Computed values

gaseous SnFI2, name: fluorodiiodotin
functional: CCSD(T)//ωB97X-D3(BJ)
remark: not checked against measurements; probably a little low, as the bonds to iodine come out too short
vertical electron affinity (VEA): 3.24 eV
vertical electron detachment energy of the anion: 4.15 eV